Calculated properties

With DFT-r2SCAN, we obtain for Pt3PdBa2Ge4 (No. 115) a plasma frequency of 4.09 eV, a rms Fermi velocity of 5.22 ×10⁵ m/s, a resistivity times mean free path of 16.2 ×10⁻¹⁶ Ω m², a lowest plasma frequency of 2.63 eV, a highest plasma frequency of 4.65 eV and a resistivity times mean free path along best axis of 12.1 ×10⁻¹⁶ Ω m². With DFT-r2SCAN, we obtain for Co3NiAlGe3 (R3) a plasma frequency of 1.04 eV, a rms Fermi velocity of 1.92 ×10⁵ m/s, a resistivity times mean free path of 90.7 ×10⁻¹⁶ Ω m², a lowest plasma frequency of 0.76 eV, a highest plasma frequency of 1.15 eV and a resistivity times mean free path along best axis of 75.2 ×10⁻¹⁶ Ω m².